Formula	Case	Functional	Remark	EIS relative to neutral site + HF(g) [eV]
O vacancy near an interface of the HfO2/SiO2/Si(001) stack	2.6 Å into the amorphous SiO2 from interface 1, the upper (001) face of Si against SiO2, total charge 0, reaction: among the atoms of Si-Si + HF, a step that breaks F-H and forms Hf-O, O-Hf, Si-H and Si-F	RPBE	one path at one site in one model; the reactants have a lower arrangement; not checked against measurements	0.93
a regular In-O bond near the interface of amorphous SiO2 on amorphous InGaZnO4 (model 2)	0.4 Å into the amorphous SiO2 from interface 1, total charge 0, reaction: In-O + HF → In-F + H-O	RPBE	one path at one site in one model; the bonds that change differ from those named; not checked against measurements	0.44
oxygen vacancy near the SiO2/Si(001) interface	0.0 Å into the Si from interface 1, total charge 0, reaction: Si-Si + HF → Si-F + H-Si	r2SCAN+rVV10	one path at one site in one model; an end point may not be fully relaxed; the path dips below its start; the reactants have a lower arrangement; not checked against measurements	-0.24